Calculated properties

formula  space group  system  functional  remark  result
bare W(110)  -  ordered monolayer of the alkyne C6H10 (R-C≡CH → RCC* + ½ H2, R = butyl)  r²SCAN+rVV10 on rev-vdW-DF2 geometries  not checked against measurements; a small difference, which magnifies errors  ΔE per added molecule (3.54 → 4.04 molecules/nm², ΔE < 0 favorable) -3.3 eV; ΔE per added molecule (4.04 → 4.72 molecules/nm², ΔE < 0 favorable) -4.0 eV
amorphous In-Ga-Zn-O (In:Ga:Zn = 5:1:6)  -  O atom (bonded to 1 In and 3 Zn; 2.64 Å from the defect) at an O vacancy holding two H (charge 0; as two H on metals; the missing O was bonded to 1 In and 3 Zn; nearest metals Zn at 1.9 Å, Zn at 1.9 Å, In at 2.1 Å, Zn at 2.2 Å and In at 3.6 Å)  HSE06 on r²SCAN geometries  such values missed their lab check; a learned potential made the glass  ¹⁷O quadrupolar coupling constant C_Q 4.58 MHz
freestanding (010)-oriented monoclinic Hf0.5Zr0.5O2 (P21/c) thin film with a thickness of 6 cation layers  -  ordering: alternating Hf/Zr planes, added O (as peroxide): 1 per face per cell, cell area: 27 Å²  one-shot HSE06 on r²SCAN+rVV10 orbitals and geometries  not checked against measurements  γ_surf (mean of both faces, relative to the crystal and free O2 at 0 K) 1.4 J/m²; energy measured from the monoclinic (P21/c) bulk and a reservoir of free O2 at 0 K 393.4 meV per cation; ΔE per O added as peroxide (from bare film + O2, ΔE < 0 favourable) 0.113 eV; ionisation potential shift relative to the clean slab (measured from the bulk valence band maximum, averaged over the two faces) -0.04 eV
carbon diffusion from below toward the Ir(111) surface  -  1.7 C/nm², subsurface (≤ 2.15 Å deep) → surface, most stable site of each  RPBE on rescaled rev-vdW-DF2 geometries  -  Ea (overall, without ZPE) 0.32 eV
amorphous In-Ga-Zn-O (In:Ga:Zn = 2:2:1)  -  O atom (neighbours Ga at 1.83 Å (which has 4 O), In at 2.24 Å (6 O), In at 2.24 Å (6 O)), non-defective cell, melt-quench realization 2, spectrum broadened by 1 eV, photon energies calibrated using the experimental ZnO peak  LAK with a full core hole on r²SCAN geometries  such values missed their lab check; a learned potential made the glass  O K-edge absorption onset at a cross section of 0.25 Mb 531.96 eV; centre of gravity of the oxygen K-edge X-ray absorption spectrum over 528–548 eV 538.07 eV; O K-edge NEXAFS peak position (1st of 3) 533.7 eV; energy of the 2nd of 3 maxima in the oxygen K-edge X-ray absorption spectrum 539.2 eV; O K-edge absorption peak energy (3rd of 3 peaks) 544.7 eV
indium gallium zinc oxide  P2/m, no. 10  interstitial H next to a vacancy on the O sublattice, cation-ordered structure, O site coordinated by 1 Ga + 3 In, average distance 2.15 Å, total magnetic moment 0 μB for q = +3 and 1 μB for q = +2, metastable configuration for q = +2  DD-r²SCAN  one charge is never the lowest (negative U); the pair isn't bound at some charges; an unsure charge correction; from an extrapolated curve; such barriers missed their lab check, and real ones can be far lower  classical electron-capture energy barrier from the crossing of the configuration-coordinate curves, initial charge +3 0.00 eV; nonradiative electron capture barrier in the Marcus approximation, charge state +3 before capture 0.00 eV; Marcus hole-capture barrier, q = +2 1.39 eV
layered hexagonal (flat-constrained) Al0.67Sc0.33N anion-doped with O on 6.25% of anion sites and charge-compensated by vacancies on 2.08% of cation sites  -  fully relaxed, single Al31Sc16N45O3 SQS  LDA  not checked against measurements  ΔE relative to wurtzite 42.1 meV per formula unit
am-In2O3  -  In atom (bonded to 5 O at 2.10 to 2.20 Å), quenched structure 2, no defects  LAK on r²SCAN geometries  such values missed their lab check, which had only other elements; a learned potential made the glass; the sign means little, as η is near 1  ¹¹⁵In quadrupolar coupling constant C_Q 193 MHz
gas-phase dissociation InMe2Et⁻ → InMe2⁻ + C2H5  -  -  ωB97M-V//ωB97X-D3(BJ)  not checked against measurements  0 K dissociation energy 1.50 eV
clean α-Al2O3(0001) surface  -  ordered monolayer of the sulfonic acid C4H10O3S (R-SO3H → RSO3* + H*, R = butyl, H* on a surface anion), surface density 2.56 molecules per nm², 1 in each cell  rev-vdW-DF2  this kind of calculation missed its lab check; such tilts were far too large  tilt angle of the tails relative to the surface normal 105 degrees
GaAl7N8  Cm, no. 8  interstitial Mo, ordered phase of the alloy  r2SCAN  the spin is unsure; a lower state may be missing  unpaired-electron count n_unp at a net charge of +3 3; unpaired-electron count n_unp at a net charge of +2 2; unpaired-electron count n_unp at a net charge of +1 1; unpaired-electron count n_unp at a net charge of 0 0.0; unpaired-electron count n_unp at a net charge of -1 1; unpaired-electron count n_unp at a net charge of -2 0.0
CO(ads) on dehydrated amorphous SiO2, 1.4 free OH per 100 Å², strained Si exposed  -  molecular adsorption, coverage 0.69 nm⁻²  HSE06-D3//r²SCAN+rVV10  the same calculation in r2SCAN+rVV10 missed its lab check; one small patch, and a learned potential made the glass; the surface is metastable, as it has a lower form; at best metastable, as a reacted form is lower in r2SCAN+rVV10  Ead (negative values indicate attraction to the surface) -0.29 eV
reaction CHCC* → CCC* + H* on Si-terminated ZrSi2(021) (axes c < a < b)  -  -  RPBE//rev-vdW-DF2  -  barrier height from the adsorbed reactant to the transition state 1.47 eV
In vacancy with added H near the amorphous HfO2/amorphous In2O3 interface  -  a-In2O3 side of interface 1, d = 3.0 Å  r2SCAN  one site in one model; shallow levels aren't counted; includes a wider rearrangement of the stack; a broken-symmetry spin state; its depth differs with its charge  stable charge state at the VBM of amorphous In2O3 4 e; q at EF = E_CBM of amorphous In2O3 -2 e
amorphous In-Ga-Zn-O (In:Ga:Zn = 2:3:1)  -  In atom (neighbours O at 2.09, 2.12, 2.13, 2.21 and 2.48 Å; nearest metal Zn at 3.19 Å; 2.52 Å from the defect) at interstitial H (charge 0; as H on metal; nearest metals Zn at 1.8 Å, Ga at 2.2 Å, In at 2.5 Å, Ga at 3.2 Å and Ga at 3.4 Å)  LAK on r²SCAN geometries  a learned potential made the glass; the structure isn't a minimum in HSE06; the isotropic part lacks core polarization; this form is never the stable one in HSE06  ¹¹⁵In Fermi contact hyperfine coupling -141 MHz; smallest-magnitude principal value of the ¹¹⁵In hyperfine tensor -138 MHz; second-strongest principal hyperfine coupling to the indium-115 nucleus -139 MHz; principal value of A(¹¹⁵In) with the largest magnitude -147 MHz
amorphous indium gallium oxide with an atomic In:Ga ratio of 3:1  -  O atom (bonded to 4 In; 3.23 Å from the defect) at an O vacancy (charge 0; the missing O was bonded to 2 In and 1 Ga; nearest metals Ga at 1.6 Å, In at 2.0 Å, In at 2.6 Å, In at 2.9 Å and In at 3.7 Å)  LAK on r²SCAN geometries  such values missed their lab check; a learned potential made the glass  ¹⁷O quadrupolar coupling constant C_Q 3.27 MHz